Calculated properties

Compound & Space group & System & Method & Remark & Calculated energy gap between occupied and unoccupied states [eV] \\
\hline
Ga2AlAsSb2 & P3m1 & - & DFT-r2SCAN & - & 0.000 \\
wurtzite InN & - & neutral O at an interstitial site, 36 atoms/cell & vdW-DF-cx & - & 0.000 \\
NbO2 & I41/a & neutral O vacancy (site 1 of 2), 24-atom cell & rSCAN & - & 0.037 \\
GeSi3 & P2/m & neutral Si vacancy (next to 4 Si), 32 atoms/cell & PBE0 & doubtful: the step to a band edge, which was taken from another method's bands, may not hold here & 0.000 \\